1. H-occupied O vacancy in amorphous In-Ge oxide with In:Ge = 5:1, mean value over the sites: DD-PBE0 (remark: a learned potential made the glass; not checked against measurements; in r2SCAN it would probably ionise first at some sites) smallest activation energy for an elementary H jump between metal cations, charge state +1 1.39 eV, lowest elementary-step barrier for H leaving a metal to become a hydroxyl, charge +1 1.09 eV